formula	symmetry	case	method	remark	result
BaGe7N10	Pc	-	DD-RSH-CAM with spin-orbit coupling	-	computed DD-RSH-CAM minimum direct gap minus fundamental gap 0.10 eV
tetragonal Y2SiS	I41/amd, #141	-	r2SCAN meta-GGA	-	crystal density 4.25 g/cc; E_compound − E_competing phases 16 meV/atom; cohesive energy Ec 5.59 eV per atom; density of states at the Fermi level 0.15 per eV per atom
tetragonal HfNi2ZnAl4	I4/mmm, #139	(116) slab, no spin	r2SCAN meta-GGA	-	surface energy 1.86 J/m2
monoclinic HgZn2Se3	Cc, #9	-	r2SCANh	-	ΔEf -0.69 eV per atom
hexagonal BaGdPd2P2	P63/mmc, #194	-	r2SCAN meta-GGA	the magnetic order is undecided	largest site-resolved magnetic moment 7.04 μ_B; magnetic polarization J 0.00 T; absolute DOS spin polarization at EF 0.00 %; E(lowest non-FM order) − E(FM) -2 meV per magnetic atom
orthorhombic ordered ScSe0.75S0.25	Cmmm, #65	-	anisotropic Eliashberg theory in PBEsol	-	Tc (aniso. Eliashberg) 1.2 K
orthorhombic Co3Ni13	Amm2, #38	-	r2SCAN meta-GGA	-	atomic volume 10.6 A^3/atom
orthorhombic ZrTa2B4	Immm, #71	compare: mixture	RPBE	-	GGA-RPBE atomic volume 11.03 A^3/atom; RPBE formation energy -0.870 eV per atom
pyrochlore Y2Ti2O7	-	-	Boltzmann equation in r2SCAN	-	average frequency-normalised phonon linewidth at 300 K (Boltzmann transport, r2SCAN) 17.77 %
ZrFe3Si2	C2/m	-	r2SCAN meta-GGA	-	middle principal plasma frequency normalised by the highest 0.72; integrated solar absorptance A_sol of an optically flat surface 44 %; luminous transmittance in daylight (10 nm film) 24 %; negative of the ratio of the real to the imaginary part of the permittivity at 633 nm 0.00; reflectance at 633 nm 53 %; polarization-dependent reflectance difference (633 nm) 3 points
hexagonal Ti2Cr3Si	P63/mmc, #194	-	r2SCAN meta-GGA	-	ΔEf -0.22 eV per atom
rhombohedral Mg2Ni3Si	R-3m, #166	-	r2SCAN meta-GGA	-	magnetization M 0.00 Bohr magnetons per atom
cubic V6MnGa	Pm-3, #200	-	r2SCAN meta-GGA	-	largest site-resolved magnetic moment 2.56 μ_B; magnetic polarization J 0.02 T; absolute DOS spin polarization at EF 1 %; E(lowest non-FM order) − E(FM) 129 meV per magnetic atom
chalcopyrite ZnSiAs2	-	-	derived from AMSET without the carriers' screening of phonons (r2SCAN's bands fitted to HSE06's, with spin-orbit coupling), and from the phonons' Boltzmann equation (r2SCAN)	-	ZT at optimal n-type doping (T = 300 K, calculated κL) 0.0457
trigonal LiLuTe2	P3m1, #156	-	r2SCAN meta-GGA	-	largest eigenvalue of κ_lat (r2SCAN, phonon BTE, T = 300 K) 5.18 W m-1 K-1
hexagonal BaSnGe3O9	P-6c2, #188	-	r2SCAN meta-GGA	-	magnetization M 0.00 Bohr magnetons per atom